First-principles data

[HSE] Na₃BaSi₃ (space group P6₃/m): calculated band-gap energy = 0.00 eV
[r²SCAN] ZnScInS₄ (space group Imma): number of electrons in occupied 3d states per Zn atom = 10, mean energy of the filled zinc 3d states measured from the valence band edge = -6.18 eV, number of electrons in occupied 3d states per Sc atom = 1.5, number of electrons in occupied 5s states per In atom = 0.9, mean energy of the filled indium 5s states measured from the valence band edge = -6.15 eV, number of electrons in occupied 5p states per In atom = 1.6
[r2SCAN+U+rVV10] Rb₃Mn₂Br₅Cl₂ (space group I4/mmm): conduction-band density-of-states effective mass = 0.48 m_0, CB effective density of states at 300 K = 8.5e+18 per cm³, E(next same-spin CB) − E(lowest CB) = 0.11 eV, hole eff. mass = 5.9 m_0, DOS effective mass m*_DOS (holes) = 8.5 m_0, effective density of states at the valence band edge at 300 K = 6.2e+20 per cm³
[r2SCAN+rVV10 shifted to the HSE06 gap] Cs₂LiAlBi₂ (space group Ibam): index of refraction for a-polarized light (589 nm) = 3.63, refractive index along the b axis at 589 nm = 3.53, refractive index along the c axis at 589 nm = 3.86
[r²SCAN] Mo4Ir5Zn (space group P4/mmm): average interband ε₂ between 800 and 2500 nm = 39
[r²SCAN] Sr₂Ag₃Ga₅ (space group Ibam): cell volume per atom = 21.5 Å3/atom
[r2SCAN+rVV10] YPSe₂S₂ (space group P1̄): hole effective mass m_h* at 20° to the [011] axis = 1.0 m_0, hole effective mass m_h* at 14° to the [111̄] axis = 1.5 m_0, hole effective mass m_h* at 20° to the [101] axis = 3.5 m_0
[r²SCAN] Ba3Ga3NbSi2O14 (space group P321): V_zz(Ba) = -7.37 ×10²¹ V/m², Ba quadrupolar asymmetry parameter η_Q = 0.92, modulus of the barium nuclear quadrupole coupling e²Qq/h = 42.0 MHz, position of the highest-frequency peak in the barium NQR spectrum = 23.8 MHz, V_zz(Ga) = -6.82 ×10²¹ V/m², Ga quadrupolar asymmetry parameter η_Q = 0.01
[r²SCAN] La5Mg (space group P-62m): L* = 89, a* value = -1, b* value = 3, chroma C* = 4
[r²SCAN] Mn₂FePt₅ (space group Cmmm): V_zz(Mn) = -0.51 ×10²¹ V/m², Mn quadrupolar asymmetry parameter η_Q = 0.33, modulus of the manganese nuclear quadrupole coupling e²Qq/h = 4.04 MHz, position of the highest-frequency peak in the manganese NQR spectrum = 1.19 MHz, V_zz(Fe) = 3.14 ×10²¹ V/m², Fe quadrupolar asymmetry parameter η_Q = 0.25
[r2SCAN+U] Ca₂MnO₃ (space group Immm): conduction-band density-of-states effective mass = 0.51 m_0, CB effective density of states at 300 K = 9.2e+18 per cm³, E(next same-spin CB) − E(lowest CB) = 0.92 eV, hole eff. mass = 6.0 m_0, DOS effective mass m*_DOS (holes) = 16 m_0, effective density of states at the valence band edge at 300 K = 1.7e+21 per cm³
[r²SCAN] CaLaPd₅Si₂ (space group P4/mmm): ε′(633 nm) = -3.6, Im(ε) at 633 nm = 19
[r²SCAN] MgRu₃Si₂ (space group P4/mmm): elastic constant C11 = 381 GPa, elastic constant C12 = 147 GPa, elastic constant C13 = 115 GPa, elastic constant C33 = 292 GPa, elastic constant C44 = 93.6 GPa, elastic constant C66 = 102 GPa
[r²SCAN] Rb2CaBe2S4 (space group C2/m): m_e* = 0.65 m_0
[r²SCAN] NdAsS (space group Pnma): Im ε_inter at ħω = 3 eV = 8.8, Im ε_inter at ħω = 5 eV = 10
[r2SCAN+rVV10] C₂₄H₁₆Cd₂N₁₄O₆ (space group P1̄): modulus of rigidity = 5.0 GPa, E-modulus = 13.7 GPa, Poisson ratio (ν) = 0.36, mass density = 2.09 g/cm³, bulk modulus −V(∂P/∂V) = 14.6 GPa, A^U = 7.2